Computed values

1L-MoSTe/1L-ZrSe₂ by HSE06 with r2SCAN's spin-orbit shift (remark: unreliable, as it has next to no gap) => calculated band gap of the bottom layer 1.075 eV, calculated band gap of the top layer 1.490 eV
1L-PtTeSe/1L-In2Se3-oct by HSE06 with r2SCAN's spin-orbit shift => calculated band gap of the bottom layer 1.504 eV, calculated band gap of the top layer 1.131 eV